Calculated properties

O trapped at a vacancy of B in TiB2 (P6/mmm) (O next to 1 B) was studied in RPBE on rescaled r2SCAN geometries (remark: not checked against measurements), where its binding energy of interstitial O to the vacancy (positive if they attract, without zero-point energy) equals 3.17 eV and its binding energy of interstitial O to the vacancy (positive if they attract, with zero-point energy from r2SCAN) equals 3.20 eV.
Within r2SCAN ΔSCF on r2SCAN+rVV10 geometries, a Si atom (bonded to 2 H and N, and to O of the surface) of intact adsorbed SiH3(NiPr2) on bare a-InGaZnO$_4$ surface (adsorbed at a surface density of 0.86 × 10¹⁴ per cm²) (remark: not checked against measurements; one small patch, and a learned potential made the glass; partly dissociated, with a bond stretched by over 18%; at best metastable, as a reacted form is lower; a bond of the surface opens) is found to have a core-level Si 2p3/2 binding-energy shift (relative to Si bonded to 3 H and N in gaseous SiH3(NiPr2)) of 0.86 eV, an initial-state part of the Si 2p3/2 shift (relative to Si bonded to 3 H and N in gaseous SiH3(NiPr2)) of 2.24 eV and a final-state (screening) part of the Si 2p3/2 shift (relative to Si bonded to 3 H and N in gaseous SiH3(NiPr2)) of -1.38 eV.
Within TASK, an O vacancy near the interface of ZrO$_2$/SiO$_2$ on the Si(001) substrate (Si(001)/a-SiO$_2$ interface 1, upper Si face, 0.1 Å inside the SiO$_2$, site with 2 nearest-neighbor Si) (remark: one site in one model; shallow levels aren't counted) is found to have a stable charge across the gap of Si of 0.00 e.
Ti at the coincidence interface of Cu(111) with Ta-terminated trigonal Ta2N(0001) (one solute atom per 0.72 nm², matched at 13:9 surface cells, rotated by 13.9°, Ta2N strained by -1.2% and -1.2%) was studied in r2SCAN (remark: not checked against measurements; an idealized interface, with no sites tried inside the Ta2N), where its segregation energy from a substitutional site in bulk Cu (negative if bound) (most stable site) equals -0.40 eV.
gaseous Hf(OMe)4(NCMe)⁻ (doublet, anion of: (acetonitrile)tetramethoxohafnium) was studied in ωB97X-D3(BJ), where its zero-point energy equals 5.710 eV.
Within r2SCAN + one-dimensional multiphonon theory with HSE06 coupling, a substitutional Pd impurity at the Si site in beta-Si$_3$N$_4$ (spin-polarized, total moment 2 μB at charge state -2 and 1 μB at charge state -3) (remark: one vibration describes it poorly; other routes probably dominate; such values missed their lab check badly, and real capture can be far faster) is found to have a direct multiphonon capture cross-section at 300 K (hole capture at charge -3) of 1.1e-19 cm².
An N atom (in C6H19N3Sb; bonded to 2 C and Sb) of reacted Sb(NMe2)3 (turned into C6H19N3Sb (with H from the slab, on O)) on α-cristobalite SiO2(101) with 4.9 single silanols per nm² (coverage 0.61 per nm²) was studied in PBEsol ΔSCF on r2SCAN+rVV10 geometries (remark: its lab check passed, but had no case like this; other products may be lower; less sure, as electrons probably drifted into a level that the hole pulls down), where its core-level N 1s binding energy (from the vacuum level of the adsorbate-free surface, calibrated to one measured line) equals 403.48 eV.
Within rev-vdW-DF2, an overlayer of NO on Al-terminated Al$_3$Ti(110) (in-plane cell area 1.4 nm²) is found to have a work function (0.7 per nm²) of 4.29 eV and a mean Bader charge per adsorbate (0.7 per nm²) of -2.32 e.
MoO2Cl2 adsorbed on a full inhibitor layer of ethanol (bound by EtOH → C2H5O* + ½ H2; 5.9 per nm²), less one molecule per cell, on pristine Mo(110) (A = 1.54 nm² per cell) was studied in transition-state theory on rev-vdW-DF2//r2SCAN+rVV10 (remark: not checked against measurements; the reference layer relaxed to a lower form; with estimated vibrations), where its Arrhenius activation energy of molecular desorption (400 °C) equals 3.70 eV, its log10 of the rate constant of molecular desorption in s⁻¹ (250 °C) equals -17.5, its log10 of the rate constant of molecular desorption in s⁻¹ (400 °C) equals -9.5 and its log10 of the rate constant of molecular desorption in s⁻¹ (550 °C) equals -4.5.
Within PBE0-D3(BJ) on r2SCAN+rVV10 geometries, one triplet O2 molecule in a-Si$_4$O$_5$N$_2$ (most favorable site in one cell, center to nearest glass atom 3.04 Å before insertion, shortest contact after insertion 3.00 Å for O–O) (remark: not checked against measurements; a learned potential made the glass; the search can miss sites where the gas takes an electron or reacts) is found to have a solution energy (from the free gas, negative if bound) of -0.22 eV.
the first transition state in the aqueous cleavage of the Si-Si bond of SiH(GeH3)2-SiH3 (a cluster model of SiGe) by F⁻ (3 further explicit waters, etchant at 1 mol/L, associative path; at this point: Si-F forms) was studied in B3LYP-D4/C-PCM (remark: the vibrations don't confirm a saddle), where its Si-Si distance (bond to the leaving group) equals 2.338 Å, its magnitude of the imaginary frequency equals 24 cm-1, its Si-F distance (forming bond) equals 2.030 Å and its angle between the forming bond and the bond to the leaving group equals 89 degrees.
the gas-phase oxidative addition Ir(acac)(cod) + H2O → IrH(acac)(cod)(OH) (acac: acetylacetonate, cod: 1,5-cyclooctadiene) was studied in transition-state theory with Eckart tunneling on ωB97M-V//ωB97X-D3(BJ) (remark: this method missed its lab check on rates; may be far slower at low pressure), where its log10 of the reaction probability per collision (100 °C, high-pressure limit) equals -23.8, its log10 of the reaction probability per collision (200 °C, high-pressure limit) equals -19.7, its log10 of the reaction probability per collision (300 °C, high-pressure limit) equals -17.1 and its log10 of the reaction probability per collision (400 °C, high-pressure limit) equals -15.2.